Calculated properties

Task: estimate the DFT-r2SCAN result for a Si vacancy with added 2 H near the interface of Si4O5N2 on Si(001) (3.4 Å into the Si from interface 1) (remark: one site in one model; a nearby site is lower; a lower state of another sort isn't counted; not checked against measurements).
Answer: binding energy against dissociation into 2 free H atoms (positive = bound), with charge +2 conserved 6.26 eV, binding energy against dissociation into 2 free H atoms (positive = bound), with charge +1 conserved 6.36 eV, binding energy against dissociation into 2 free H atoms (positive = bound), with charge -1 conserved 6.39 eV, binding energy against dissociation into 2 free H atoms (positive = bound), with charge -2 conserved 6.12 eV and energy to remove 2 H atoms to the free-atom limit, Fermi level at the bottom of the Si conduction band 6.39 eV

Task: estimate the DFT-r2SCAN result for an N vacancy decorated with 2 H atoms in the interfacial region of Si3N4 on the polar faces of GaN (6.0 Å into the GaN from interface 2, the N face, (000-1), of GaN against Si3N4) (remark: one site in one model; its depth differs with its charge; not checked against measurements).
Answer: E_b(2 H), free-atom reference, positive if bound, E_F at E_V(GaN) 6.71 eV and energy released on binding 2 free H atoms, E_F at mid-gap of GaN 4.34 eV

Q: What does HISS give for missing O atom with 2 H atoms added, near the boundary of amorphous HfO2 on amorphous SiO2 (0.8 Å into the amorphous SiO2 from interface 1) (remark: one site in one model; a nearby site is lower; a lower state of another sort isn't counted; not checked against measurements)?
A: The binding energy against dissociation into 2 free H atoms (positive = bound), with charge +2 conserved is 6.23 eV.

Q: What does DFT-r2SCAN give for an O vacancy with 2 H atoms added near the interface between orthorhombic Hf0.5Zr0.5O2(100) and amorphous SiO2 (0.6 Å into the amorphous SiO2 from interface 1) (remark: one site in one model; includes a wider rearrangement of the stack; the passivant doesn't stay bonded at the defect; not checked against measurements)?
A: The binding energy (positive if bound) relative to 2 free H atoms (Fermi level at the VBM of orthorhombic Hf0.5Zr0.5O2) is 8.97 eV.